{"compound": "a-InGaZnO₄ model prepared by cooling at 270 K/ps", "system": "Zn atom (bonded to 4 O; 3.91 Å from the defect) at interstitial H (charge -1; as a hydroxyl; nearest metals Ga at 2.3 Å, Ga at 2.3 Å, Zn at 2.4 Å, Zn at 2.5 Å and In at 3.2 Å)", "method": "DFT-r2SCAN", "remark": "such values missed their lab check; a learned potential made the glass; metals trap two of the electrons, and in HSE06 such forms are almost never as stable as charge +1; includes a lasting rearrangement of the glass", "⁶⁷Zn C_Q [MHz]": -30.1, "EFG asymmetry parameter η": 0.24}
{"compound": "clean Ru(0001)", "system": "reaction BH3 → BH2* + H* (dissociative adsorption), cell cross-section 1.01 nm² parallel to the surface", "method": "RPBE//r2SCAN+rVV10", "remark": "r2SCAN+rVV10 missed its lab check on barriers", "activation energy with respect to the adsorbed reactant [eV]": 0.34, "ETS relative to separated reactants [eV]": -1.98, "activation energy for the back reaction [eV]": 0.20}
{"compound": "zinc-blende ZnSe", "space_group": "F-43m", "system": "Ge on Zn's site", "method": "DD-RSH-CAM", "remark": "a charge may not be stable", "(2+/+) thermodynamic transition level above the valence band edge [eV]": 1.51, "(2+/+) thermodynamic transition level below the conduction band edge [eV]": 1.57, "(+/0) thermodynamic transition level above the valence band edge [eV]": 1.71, "(+/0) thermodynamic transition level below the conduction band edge [eV]": 1.37}
{"compound": "RuO₄ on chlorine-terminated monoclinic HfO₂(1̄11) with terminal and bridging Cl densities of 2.3 and 6.9 per nm²", "system": "associative (non-dissociative) adsorption at 0.76 nm⁻²", "method": "r2SCAN+rVV10", "adsorbate net charge from Bader analysis [e]": -0.02, "VL shift upon adsorption [eV]": -0.03}